formula	symmetry	theory	ΔEf [eV per atom]
KSrTlCl6	P312	r2SCAN+D4	-1.88